DFT results

[BEEF-vdW] MgSc2ZrO (space group P2/m): N(E) within ~0.4 eV of EF = 0.680 states/eV per atom
[DFT-HSE06] Au3Cu2In (space group Cmmm), (010) surface, 12.9 Å film: calculated energy band gap = 0.0 eV
[PBEsol+DMFT] TiPtSi2 (space group Pmn21), (010) slab, 5.6 Å thick film: maximum PM-phase persistent d-shell moment = 0.189 μ_B, instantaneous d-shell moment (maximum over sites) = 1.637 μ_B, mass enhancement factor = 1.152
[DFT-r2SCAN] AuCuIn (space group I4/mmm), (001) surface, 6.8 Å film: N(E) within ~0.2 eV of EF = 0.453 states/eV per atom
[DFT-PBEsol] Mg2MnRh3 (space group P4/mmm): N(E) within ~0.4 eV of EF = 0.746 states/eV per atom, maximum local spin moment = 3.234 μ_B
[r2SCAN+D3(BJ)-ATM+SOC] AuIn3 (space group Pmmn), (001) slab, 18.1 Å thick film (remark: doubtful): N(E) within ~0.2 eV of EF = 0.362 states/eV per atom
[r2SCAN+rVV10] CaY2Au3 (space group P4/mmm), substitutional Ni on the Au site (Ni_Au) (14-fold site), substitution level 1/12: ΔE_sub = 1.4 eV
[PET-OMat-S (machine-learned potential)] HfTaV (space group P3m1): volume per atom = 18 Å³/atom
[DFT-HSE06] BeHg2Te3 (space group Cmc21), (100) slab, 19.6 Å thick film: mean nearest-neighbour (NN) spacing = 2.562 Å, slab thickness between the outermost nuclei = 17.46 Å, minimum nearest-neighbour distance = 2.426 Å
[DFT-HSE06] Ba2Bi2S5 (space group C2/m), (100) surface, 11.8 Å film: mean nearest-neighbour (NN) spacing = 2.781 Å, slab thickness between the outermost nuclei = 9.181 Å, minimum nearest-neighbour distance = 2.593 Å
[DFT-HSE06] Ti4Ni4Ge3Si5 (space group Pm), substitutional Pt on the Ni site (Pt_Ni) (site 1 of 4), substitution level 1/8: N(E) within ~0.4 eV of EF = 0.399 states/eV per atom
[PET-OMat-S (machine-learned potential)] Ca4Pd2N (space group I4/mmm): Hill-averaged shear modulus GH = 21.05 GPa, aggregate Young's modulus Y (VRH) = 55.18 GPa, stiffness matrix element C11 = 93.12 GPa, stiffness matrix element C12 = 20.92 GPa, stiffness matrix element C13 = 31.71 GPa, stiffness matrix element C33 = 82.06 GPa